PBE0-D3(BJ)//ωB97X-D3(BJ) run on gas-phase ion-pair formation e⁻ + InMe(nBu) → In(nBu)⁺ + CH3⁻ + e⁻ (remark: not checked against measurements) finished: 0 K thermochemical threshold energy = 7.96 eV
B2GP-PLYP-D3(BJ)//ωB97X-D3(BJ) run on the gas-phase ion-pair formation e⁻ + RuH2F → RuH2⁺ (rearranged) + F⁻ + e⁻ (remark: not checked against measurements; a species has a lower, rearranged form) finished: 0 K thermochemical threshold energy = 8.09 eV